cubic barium nickelate, cell parameters taken from SrNiO3
functional: DFT (PBEsol)
remark: doubtful
spin polarisation near the Fermi level: -56.31 %

Zr6SiAs2 [P-62m, hexagonal], cell parameters taken from Zr6SiSb2
functional: DFT (LDA)
density of states within about 0.2 eV of the Fermi level: 0.454 states/eV per atom